First-principles data

formula  symmetry  case  functional  remark  result
Li4Ba2Ca2SbAs3  #8  -  MACE-MPA-0 (machine-learned potential)  -  isotropic aggregate VS 2.475 km/s; θD from the mean sound velocity 280.2 K
YCoAl5  #123  +3% uniaxial strain parallel to [100]  r2SCAN  without LO-TO splitting  maximum zone-center phonon frequency (no LO-TO splitting) 399 1/cm
Rb4I3BrF4  #38  +1% uniaxial strain parallel to [001]  PBEsol  -  lowest optical phonon frequency at Γ (imaginary shown as negative) 31.27 1/cm; average high-frequency dielectric constant 3.041; mean long-wavelength refractive index 1.744
L11 PdAg  -  -  optB88-vdW  -  density of states N(E) averaged over approximately EF ± 0.2 eV 0.484 states/eV per atom; mean magnitude of the group velocity on the Fermi surface 6.463 10⁵ m/s; orientationally averaged unscreened plasma frequency 6.218 eV; Drude ħω_p (ab-plane component) 6.403 eV; c-axis Drude plasma frequency 5.829 eV; (ρλ)_avg over directions 9.347 10⁻¹⁶ Ω m²
RbTaSI4  #5  -  PET-OMat-S+D3(BJ) (machine-learned potential)  -  formation energy per atom -1.11 eV/atom
BaMgGa  #129  -  MACE-MPA-0 (machine-learned potential)  -  formation energy per atom -0.32 eV/atom
AlS  #194  at the lattice parameters of GaS  rVV10  -  lowest optical phonon frequency at Γ (imaginary shown as negative) 33.08 1/cm
IrWO5  Amm2  -  HSE06  -  formation energy per atom -1.30 eV/atom
BeZn3SeTe3  #160  -  PBEsol  -  V/N 25.2 A^3/atom
TaNbCSn  #164  at the lattice parameters of VNbCSn  PBEsol  -  phonon-limited basal-plane resistivity at 300 K 10.03 uOhm cm; 300 K lattice-scattering resistivity along c 21.91 uOhm cm; dimensionless electron–phonon coupling λel-ph 0.372; mean free path le of conduction electrons at 300 K 9.372 nm
SrAgPO4  #63  -  PBEsol+D3(BJ)  doubtful: it includes the strain energy of another functional's geometry  formation energy per atom -2.18 eV/atom
Na2K  #194  -  PBEsol  -  elastic stiffness coefficient c33 10.89 GPa; elastic stiffness coefficient c44 2.70 GPa; VRH Poisson's ratio 0.282; longitudinal wave velocity of the polycrystalline aggregate 3.161 km/s; isotropic aggregate VS 1.743 km/s; θD from the mean sound velocity 160.6 K
YRu2GeSi  #107  -  r2SCAN+SOC  doubtful: the average over energy may be far from the value at the Fermi level itself, and can even change the other way  density of states N(E) averaged over approximately EF ± 0.2 eV 0.467 states/eV per atom
CaMg2P2  #164  -  PBEsol  -  formation energy per atom -0.97 eV/atom
Ge3Sn6C  #160  under 6 GPa  PET-OMAD-S (machine-learned potential)  -  V/N 24.6 A^3/atom
CdCN2  #166  (11-20) biaxial strain, ε = +1.5%  PBEsol  -  calculated Eg 2.12 eV
Cu2Al3  #139  -  HSE06  -  lowest optical phonon frequency at Γ (imaginary shown as negative) 67.13 1/cm
ZnGa2STe3  P1  -  PBEsol  -  hole effective mass mh* harmonically averaged over directions 0.249 m0; VRH shear modulus G 22.32 GPa; Young's modulus E in the Hill approximation 55.67 GPa; highest phonon frequency at q = 0 for the cell used in the calculation 309.2 1/cm; VRH Poisson's ratio 0.247; longitudinal wave velocity of the polycrystalline aggregate 3.516 km/s
GeSn3  I-42d  -  PBEsol  without LO-TO splitting  maximum zone-center phonon frequency (no LO-TO splitting) 220 1/cm
YLu5WO12  P1  -  r2SCAN  -  ε(0) 23.5
Ca2Zn2SiGa  #187  -  SG4  -  V/N 20.4 A^3/atom
GaAl2PSb2  P3m1  +3.6% biaxial strain in the (0001) plane, other dimensions held  r2SCAN  -  total energy per atom referenced to zero strain 28.16 meV atom⁻¹; mean in-plane stress σ∥ (positive = tensile) 4.420 GPa
Zn5MgS6  #12  -  PBEsol  -  V/N 16.2 A^3/atom
RbBiO2  #15  -  PBEsol  doubtful  isotropic average of the lattice thermal conductivity tensor at 300 K 1.697 W/(m·K); directionally averaged lattice thermal conductivity at 300 K without isotope scattering 1.700 W/(m·K)
AuCuIn2O4  #187  -  r2SCAN  -  density ρ 8.094 g/cc; ⟨dNN⟩ 1.999 Å; length of lattice vector a 3.314 Å; unit-cell edge length c 11.96 Å; mean In-site bond distance (CN = 6) 2.182 Å
Zr2InS4  #10  -  SG4  -  formation energy per atom -1.31 eV/atom
Pd6FeCoAg4  I4/mmm  -  EAM (force field)  not the ground state  isotropic aggregate VS 1.996 km/s; θD from the mean sound velocity 272.2 K
AgCuIn  I4mm  -4.5% biaxial strain in the (100) plane  r2SCAN  -  V/N 16.7 A^3/atom
YHBrI  #186  under 3 GPa  LDA  -  calculated Eg 2.82 eV
PtSnS  #29  -  HSE06  -  calculated lowest direct band-gap energy E_dir 1.226 eV; hole effective mass mh* harmonically averaged over directions 0.492 m0
Ba2Sc2P2O  I4/mmm  -  HSE06  doubtful: it includes the strain energy of another functional's geometry  formation energy per atom -1.83 eV/atom
Ca4Po3S  #221  -  HSE06  -  calculated lowest direct band-gap energy E_dir 2.337 eV